Relaxed structures from a DFT study of the gas-phase abstraction Al(CH3)3 + CF3 → Al(CH2)(CH3)2 + CHF3

They can include metastable forms and fragments. Learned potentials proposed many of the starting structures.

The reactants' complex (1 Al, 4 C, 3 F and 9 H atoms, doublet), relaxed in ωB97X-D3(BJ):
17
pbc="F F F"
Al -0.193 0.455 -0.353
C 0.888 1.769 0.62
H 1.969 1.553 0.572
H 0.603 1.856 1.682
H 0.748 2.771 0.173
C -2.064 0.163 0.156
H -2.708 0.901 -0.357
H -2.237 0.292 1.237
H -2.435 -0.834 -0.135
C 0.522 -0.391 -1.97
H 0.063 -1.372 -2.178
H 0.312 0.248 -2.849
H 1.616 -0.525 -1.934
F 0.045 -2.602 0.739
C 0.639 -1.508 1.168
F 0.287 -1.207 2.401
F 1.947 -1.57 1.028
